Computed values

Ti2TaMo3, (110) film, about 9 Å thick by DFT (PBEsol) → length of lattice vector a 4.448 angstrom, cell length b 9.572 angstrom, nearest-neighbor distance averaged over all atoms 2.611 angstrom, thickness between the outermost atoms 6.634 angstrom
NbPt₆In (#123), Ta on the Nb site, site fraction 1/4 by DFT (PBEsol) → N(E) within ~0.4 eV of E_F 0.376 states/eV per atom
Mn₂Fe₂CoPd₂Ni (#69) by HSE06 hybrid DFT (remark: doubtful: the run may have ended in a false, metastable or unconverged electronic or spin state) → N(E) within ~0.4 eV of E_F 0.345 states/eV per atom, spin polarization around the Fermi energy -42.61 %
Au6CuAl2 (Fmmm), (001) surface, 12.4 Å film by r2SCAN meta-GGA → specific surface energy 1.1 J/m^2
CoAlSi (F-43m), Cu substituting for Co, 1 in 8 by SOGGA → substitutional energy 0.6 eV
MgSc₄Ag₅ (#123), neutral Ag vacancy (site 2 of 3), 40-atom supercell, referenced to the pure elements by MACE-MPA-0 (machine-learned potential) → defect formation enthalpy ΔH_f 1.2 eV
Cd3Zn5Se4Te4 (R3m), Br substituting for Se (site 2 of 4), 8.33% Br by HSE06 hybrid DFT (remark: doubtful) → theoretical width of the largest electronic gap close to E_F 0.644 eV
Ni₃Fe(0001) (#194), slab thickness = 4.0 Å by HSE06 hybrid DFT (remark: doubtful: the run may have ended in a false, metastable or unconverged electronic or spin state) → N(E) within ~0.2 eV of E_F 0.462 states/eV per atom, spin polarization around the Fermi energy -54.46 %
ordered Mg₀.₅Cd₀.₅S, (010) surface slab, thickness t ≈ 13 Å by PBEsol+D3(BJ) → VBM depth below vacuum 5.3 eV
Zr5In3 (Cmmm), Mg substituting for In (next to 4 In and 8 Zr), 16.7% Mg by DFT (PBEsol) → N(E) within ~0.4 eV of E_F 0.912 states/eV per atom
Mg₃La₃IrPd₂(101̄0) (#189), slab thickness = 13.0 Å by vdW-DF-C09 (remark: doubtful: it includes the strain energy of another functional's geometry) → specific surface energy 1.3 J/m^2
Ga₆Al₂NP₇ (#8), neutral interstitial Al, 48-atom host supercell by r2SCAN+D3(BJ) (remark: doubtful) → total spin moment m_s of the cell 0.500 μB, highest spin magnetic moment among all atomic sites 0.031 μB
NbV6Mo2 (C2/m) by PET-MAD-S 1.6 (machine-learned potential) → lowest zone-centre optic mode frequency (negative when imaginary) 100.6 cm^-1
Ag2SnTe3 (Fdd2), (010) surface, 13.5 Å film by DFT (PBEsol) → specific surface energy 0.3 J/m^2
Cu3PS4 (Pmn21), Mn substituting for Cu (site 1 of 2), 1 in 12 by DFT (PBEsol) → substitutional energy 0.6 eV
ZnAl₂SeTe₃ (#1) by PET-OMat-S (machine-learned potential) → compression modulus 31 GPa
HfZrN (#156) by DFT (PBEsol) → N(E) within ~0.2 eV of E_F 0.932 states/eV per atom, mean carrier speed at the Fermi energy 2.726 10⁵ m/s, VRH shear modulus G 63.57 GPa, VRH Young's modulus 169.5 GPa, C11 332.0 GPa, C12 69.12 GPa
Ti₅MnRh₄ (#123) by PBEsol+DMFT → maximum long-time d-shell magnetic moment in the paramagnetic phase 0.227 μB, instantaneous d-shell moment (maximum over sites) 1.808 μB, ratio of the quasiparticle effective mass to the band mass 1.192
GeSi₂(010) (#11), H-terminated 7.8 Å slab by HISS → EA 3.1 eV
Ag₄Cu(001) (#12), slab thickness = 11.4 Å by HSE06 hybrid DFT → N(E) within ~0.2 eV of E_F 0.233 states/eV per atom
Rb₂AgVSe₄ (#70) by r2SCAN+rVV10 → theoretical band-gap energy 1.3 eV
Sc₃CoZn₂(110) (#123), slab thickness = 4.5 Å by DFT (PBEsol) → N(E) within ~0.2 eV of E_F 1.031 states/eV per atom
MgGa₂SnAs₄ (#121), Cd on the Ga site, site fraction 1/10 by HSE06 hybrid DFT → theoretical width of the largest electronic gap close to E_F 1.081 eV, theoretical E_gap (HOMO-LUMO) 0.000 eV
Tl₂Cu₂GeTe₄ (#42) by HISS (remark: doubtful) → harmonic mean of the directional hole effective masses 0.363 m0